{"formula": "La5YP2As4", "sg": "C2/m", "xc": "PET-OMat-S (machine-learned potential)", "bulk modulus B0 [GPa]": 67}
{"formula": "MgZn5O6", "sg": "Pm", "case": "neutral point defect V_{Zn} (site 2 of 5), pure-element reservoirs, 24-atom supercell", "xc": "DFT-r2SCAN", "E_form [eV]": 6.0}
{"formula": "V3Mn2Co (110)", "sg": "P4/mmm", "case": "t_film = 8.1 Å", "xc": "GAM", "remark": "doubtful", "net magnetization [Bohr magnetons per atom]": 0.2}
{"formula": "Zr5In", "sg": "Cmmm", "case": "(100) surface, 6.6 Å film", "xc": "DFT-HSE06", "vacuum work function [eV]": 3.7}
{"formula": "ordered ZnSn0.5Si0.5N2", "sg": "Pmn2_1", "case": "point defect Bi_{Si}, 1 out of 4", "xc": "DFT-HSE06", "theoretical maximum bandgap in the neighbourhood of the Fermi energy [eV]": 0.919, "theoretical occupied-unoccupied gap [eV]": 0.284, "net spin magnetic moment per cell [μB]": 1, "largest on-site spin moment [μB]": 0.171}
{"formula": "AgCN4H4", "sg": "P-1", "case": "neutral N-on-Ag antisite, supercell of 40 atoms", "xc": "DFT (LDA)", "net spin magnetic moment per cell [μB]": 2}
{"formula": "Ti2NbIn", "sg": "P4/mmm", "xc": "WC", "density of states within about 0.2 eV of the Fermi energy [states/eV per atom]": 1.033, "⟨vF⟩ [10⁵ m/s]": 3.183}
{"formula": "YHfNi2Al4 (010)", "sg": "Amm2", "case": "t_film = 6.1 Å", "xc": "AM05", "density of states within about 0.2 eV of the Fermi energy [states/eV per atom]": 0.788}
{"formula": "In2GaNSb2", "sg": "P3m1", "xc": "MACE-MPA-0 (machine-learned potential)", "bulk modulus B0 [GPa]": 50}
{"formula": "In2TiF6", "sg": "C2/m", "case": "point defect S_{F} (site 1 of 2), 1 out of 18", "xc": "DFT-PBEsol", "ΔE_sub [eV]": 4.1}
{"formula": "CoAu5", "sg": "P4/mmm", "xc": "DFT-HSE06", "density of states within about 0.2 eV of the Fermi energy [states/eV per atom]": 0.264, "spin polarization around the Fermi energy [%]": -19.87, "largest on-site spin moment [μB]": 2.380}
{"formula": "VSe2", "sg": "Cmce", "case": "2D form, 1-layer", "xc": "v2-sregTM", "largest on-site spin moment [μB]": 1.047}
{"formula": "GaAl2N3", "sg": "Cc", "xc": "DFT-r2SCAN", "median ħω of optical transitions [eV]": 8.890}
{"formula": "LiZrPtGa (110)", "sg": "F-43m", "case": "t_film = 8.9 Å", "xc": "DFT-r2SCAN", "vacuum work function [eV]": 3.1}
{"formula": "ZrAuGe2 (101)", "sg": "P4/nmm", "case": "t_film = 14.4 Å", "xc": "DFT-PBEsol", "remark": "doubtful", "density of states within about 0.2 eV of the Fermi energy [states/eV per atom]": 0.468}
{"formula": "LaNiO3", "sg": "C2/c", "case": "(010) surface, 8.2 Å film", "xc": "DFT-HSE06", "remark": "doubtful: it includes the strain energy of another functional's geometry", "surface energy σ [J/m^2]": 1.0}
{"formula": "InSb2O4Br", "sg": "P4/mmm", "xc": "DFT-PBEsol", "onset of the high-absorption region (α ≥ 10/μm) [eV]": 2.822, "reflectance R at λ = 589 nm [%]": 24.33, "n(589 nm)": 2.946, "k (589 nm)": 0.065, "n(193 nm)": 1.397, "k (193 nm)": 1.944}
{"formula": "LaAuZnAs2", "sg": "P3m1", "case": "(11-20) surface, 4.3 Å film", "xc": "DFT-HSE06", "theoretical energy gap [eV]": 1.6}
{"formula": "L12 Fe3Ga", "case": "point defect Cr_{Ga}, 1 out of 8", "xc": "PBEsol+DMFT", "highest long-lived on-site d-electron moment in the paramagnetic (PM) phase [μB]": 1.786, "maximum instantaneous local moment of a d shell [μB]": 2.371}
{"formula": "KNaTeBr6", "sg": "P312", "case": "(11-20) surface, 11.0 Å film", "xc": "DFT (LDA)", "electron affinity χ [eV]": 5.4}
{"formula": "chalcopyrite-type ZnGeP2", "case": "point defect Co_{Zn}, 1 out of 8", "xc": "DFT-r2SCAN", "net spin magnetic moment per cell [μB]": 3, "largest on-site spin moment [μB]": 2.103}
{"formula": "Al2O3", "sg": "Pbcn", "expt.": "Al2O3 (phase not stated): band gap 8.8 eV", "xc": "PBEsol+SOC", "theoretical maximum bandgap in the neighbourhood of the Fermi energy [eV]": 5.585, "theoretical occupied-unoccupied gap [eV]": 5.585}
{"formula": "HfNi2Cu", "sg": "I4/mmm", "xc": "DFT-PBEsol", "remark": "without LO-TO splitting", "highest Γ-point phonon frequency [cm⁻¹]": 218}
{"formula": "MgPbSnSe3 (11-20)", "sg": "P3m1", "case": "t_film = 6.2 Å", "xc": "DFT-PBEsol", "surface energy σ [J/m^2]": 0.5}